Q: What does DFT (r2SCAN) give for Nb₃Mo₃Al₂ [R32] (remark: doubtful)?
A: The phonon-limited in-plane resistivity ρab at 300 K is 119.3 μΩ·cm, the e-ph resistivity at 300 K (I ∥ c) is 120.6 μΩ·cm, the EPC constant λ is 0.941 and the conduction-electron mean free path at 300 K is 1.358 nm.